DFT results

compound, symmetry, theory, theoretical E_gap [eV], experiment
GaTe, Cmc2₁, hybrid DFT (HSE06), 1.9, "GaTe (layered, C2/m): band gap 1.66 eV (300 K)"
Sr₅Co₂N₄, P4/ncc, hybrid DFT (HSE06), 1.4, -
Ta₂O₅, C2/m, r²SCAN+rVV10, 2.6, Ta2O5 (phase not stated): band gap 4.0 eV (n-type)
Cu3Sc2AlO6, R-3c, hybrid DFT (HSE06), 3.6, -
Pd8BiS, I4/mmm, r²SCAN+rVV10, 0.0, -
ZnInAl₄As₅Te, Pmc2₁, DD-r²SCANH with spin-orbit coupling, 2.3, -
Li2Sr2ScAlN4, P21, hybrid DFT (HSE06), 3.2, -
MnFe₆Co, P4/mmm, DFT (r2SCAN), 0.0, -
Cs₇BaSiAs₇S₁₆, P1, hybrid DFT (HSE06), 2.1, -
Li2PaBr6, Pnnm, hybrid DFT (HSE06), 3.4, -
SrAlGeH, P3m1, hybrid DFT (HSE06), 1.2, -
InAlP2, I-42d, hybrid DFT (HSE06), 2.3, "Al0.5In0.5P (alloy, F-43m): smallest direct gap 2.61 eV (film, 6e+17 carriers per cm³, p-type cladding layer in laser structure, photoreflectance)"
ScTiTaOs4Al, P4/mmm, DFT (r2SCAN), 0.0, -
LaBi2CuO4Br2, C222, hybrid DFT (HSE06), 2.2, -
MnGeO₄, P4₂/m, hybrid DFT (HSE06), 3.4, -
KNaLa2V2O8, P21/m, hybrid DFT (HSE06), 2.9, -